Simulation summary

CsKPtTe₂Se in P-1, #2 was studied in r2SCAN+rVV10, where its V/N equals 36.0 A^3/atom.

Ni₂Ga₂Sb in P3m1, #156 was studied in DFT (r2SCAN), where its rigidity modulus equals 21.1 GPa and its elastic modulus (E) equals 59.7 GPa.

Within r2SCAN+U+rVV10, brucite-type Ni(OH)₂ is found to have a theoretical density of 4.07 g/cm^3 and a formation energy with respect to competing phases of -15 meV per atom. When Ni(OH)2 (P-3m1) is measured, the density is 3850 kg/m³ (β).

Within the study of a defect (r2SCAN, against HSE06's band edges, with one trapped carrier's self-interaction removed), a potassium dopant on a lead site in PbCrO₄ in I4₁/amd, #141 is found to have an energy of formation of the defect with the Fermi energy at the gap centre, in the growth limit that favours it of 1.31 eV.